| crystal | system | method | remark | EB(Hf 4f) − mean EB(Hf 4f, interior of defect-free monoclinic HfO2) [eV] | initial-state Hf 4f binding-energy shift with respect to the mean peak position inside the monoclinic HfO2 without the defect [eV] | core-hole screening contribution to the Hf 4f binding energy shift, referenced to the average over interior sites of defect-free m-HfO2 [eV] |
|---|---|---|---|---|---|---|
| amorphous SiO2 with a monoclinic HfO2(001) overlayer | Hf atom (bonded to 7 O at 2.04 to 2.48 Å; 4.6 Å from the defect's centre; 1.2 Å into the monoclinic HfO2 from the interface) at interstitial H (charge +1; 0.6 Å into the amorphous SiO2 from the interface) in a stack | PBEsol ΔSCF on HSE06 geometries | atoms' shifts narrowly missed their lab check; one small model of the interface; the frozen core made Hf's shifts 21% too large in test molecules | 0.75 | 0.63 | 0.12 |